Calculated properties

PET-OMAD-S (machine-learned potential) gives orthorhombic TiVSi4 [F222, No. 22] a lowest optical phonon at the zone centre (negative if imaginary) of 184.5 cm⁻¹. DFT (PBEsol) gives tetragonal ordered Sc0.8Al0.2N [I4/m, No. 87] a lowest optical phonon at the zone centre (negative if imaginary) of 115.4 cm⁻¹.